formula; system; method; remark; barrier to hop into a neighbouring Zr vacancy [eV]
Pt substituted at the Zr position in non-crystalline Zr41Si11N48; arithmetic mean over sites; RPBE on r2SCAN geometries; "not checked against measurements; a learned potential made the glass; some hops don't start from their lowest state; sites were chosen for an easy hop of the host's atom"; 0.57
Pt on Zr's site in amorphous Ru50Zr50; mean over sites; PBEsol on r2SCAN geometries; "not checked against measurements; a learned potential made the glass; some hops end in hardly any well; only 1 site gave a value; sites were chosen for an easy hop of the host's atom"; 0.47